{"formula": "Pb4SSe3", "sg": "No. 74", "xc": "PBEsol", "average volume per atom [Å^3/atom]": 27.5}
{"formula": "CuHgMgO3", "sg": "No. 25", "case": "under 12 GPa pressure", "xc": "AM05", "average volume per atom [Å^3/atom]": 10.3}
{"formula": "AgAsF4", "sg": "No. 65", "xc": "PET-MAD-S 1.6 (machine-learned potential)", "average volume per atom [Å^3/atom]": 15.9}
{"formula": "CdZnSSe", "sg": "Pmm2", "xc": "MACE-MPA-0 (machine-learned potential)", "average volume per atom [Å^3/atom]": 24.8}